{"compound": "threefold vacancy beside Mg in HfO2 at Δμ(O) = −3 eV", "method": "HSE06", "thermal ionisation energy of the first trapped electron [eV]": 1.30, "correlation energy (U) [eV]": 0.684, "BE [eV]": 1.83}